Simulation summary

According to DFT-LDA, fluorite-type magnesium dihydride (remark: doubtful: it includes the strain energy of another functional's geometry) has a total energy with respect to the rutile-type structure of 91.05 meV per atom.